DFT results

Calculations on FeNi15Sb4 [P4/mmm, No. 123] with DFT-r2SCAN yield an elastic shear modulus of 72 GPa and a modulus of elasticity of 191 GPa. With DFT-PBEsol, we obtain for zirconium monoboride [Cmcm, No. 63] an elastic shear modulus of 130 GPa and a modulus of elasticity of 314 GPa. With G0W0 from r²SCAN (with r²SCAN's spin-orbit coupling added), we obtain for CsYCdSe3 [Cmcm, No. 63] a calculated spin-orbit-corrected G0W0 minimum direct gap of 3.64 eV and a calculated Eg,dir − Eg (G0W0+SOC) of 0.00 eV. Calculations on Ba3SrMg2Si4O14 [Cm, No. 8] with G0W0 from r²SCAN yield a calculated G₀W₀ quasiparticle band gap of 7.61 eV. Calculations on Co3Pt7 [C2/m, No. 12] with DFT-r2SCAN yield a volume of 14.2 A^3/atom. Calculations on Nb36CrSi23 [Pmm2, No. 25] with DFT-PBEsol yield a volume of 15.6 A^3/atom. With DFT-r2SCAN, we obtain for Sm2CuIn3 [P3m1, No. 156] a bulk modulus B of 67 GPa. Calculations on the (011) face of In3SbS2 [Immm, No. 71] with DFT-r2SCAN (remark: on (011), O next to In, H to S, at a higher saddle than the lowest, with the bond at 1.48 Å) yield a r²SCAN transition state energy for dissociative chemisorption of H2O of 0.453 eV. With DFT-r2SCAN, we obtain for the (103) face of α″-Fe8N a vacuum work function of 4.15 eV. Calculations on the (010) face of disodium ditungstate [Cmc2_1, No. 36] with HSE06, as a correction to r²SCAN+rVV10 yield a HSE06 depth of the valence band maximum below the vacuum level of 7.57 eV and an EA (HSE06) of 4.01 eV. With the study of a defect (r²SCAN+rVV10, against HSE06's band edges), we obtain for fluorine in an interstitial position in Hg2CdTe2S [Cmc2_1, No. 36] a mid-gap defect formation energy in the most favourable chemical-potential limit of 1.07 eV and a formation energy of the interstitial with the Fermi level at midgap, referenced to the pure element of -2.02 eV. With DFT-r2SCAN, we obtain for U2CoGe2 [C2/m, No. 12] a calculated E_gap of 0.00 eV.